DFT results

| Compound | Symmetry | Case | Functional | Calculated band gap [eV] | experiment |
|---|---|---|---|---|---|
| MgZnO2 | P3m1, No. 156 | - | DFT (PBEsol) | 1.54 | Mg0.5Zn0.5O (alloy): band gap 4.5 eV (film) |
| Co3Ni2Si10 | C2/m, No. 12 | +1.5% shear strain between [010] and [001] | DFT (PBE) | 0.00 | - |
| rutile-type ferrous fluoride | - | - | rSCAN | 1.17 | - |
| PdZn | R-3m, No. 166 | - | vdW-DF-cx | 0.00 | - |